Computed values

| formula | case | theory | remark | vertical +2-to-+1 level measured from the valence band maximum of 4H-SiC [eV] | Franck-Condon shift in the final state of the +2 → +1 charge transition [eV] | total mass-weighted displacement, +2/+1 [amu^½ Å] |
|---|---|---|---|---|---|---|
| C at an interstitial site near the interface between (11-20)-oriented 4H-SiC and its SiO2 overlayer | 0.7 Å into the amorphous SiO2 from interface 2, bonded to 1 C + 1 O at charge +2, bonded to 1 C + 1 O + 1 Si at charge -2 | HSE | one site in one model; a metastable level; this method missed its lab check; includes rebonding | 2.96 | 1.24 | 5.4 |